Simulation summary

r²SCAN+U gives CuFeCl$_6$ (P2/c, no. 13) an E$_f$ of -0.72 eV per atom.
r²SCAN gives potassium magnesium vanadate (I$\bar{4}$, no. 82) a V/N of 17.3 Å³ per atom.
HSE06 predicts that sodium iodate (Pnma, no. 62) has a calculated smallest direct gap of 5.31 eV.
r²SCAN+rVV10 gives BeHfN$_2$ (I$\bar{4}$2d, no. 122) a calculated smallest direct gap of 2.15 eV.